First-principles data

crystal & space group & system & method & ¹⁴N principal hyperfine coupling constant (smallest in magnitude) [MHz] & ¹⁴N HFC principal value A$_{ii}$ (second largest in magnitude) [MHz] & largest-magnitude principal component of the nitrogen-14 hyperfine interaction [MHz] & core-polarization contribution to the ¹⁴N isotropic hyperfine coupling constant [MHz] \\
\hline
wurtzite AlN & P63mc & Ag on Al's site, charge -1, spin 1/2, about C3v symmetry, nucleus: N with 3 Al at 1.81 to 1.84 Å and 1 Ag at 2.18 Å, 3.49 Å from the atom with the most spin, mean of 3 alike & HSE & -0.32 & -0.46 & 10.1 & -3.31 \\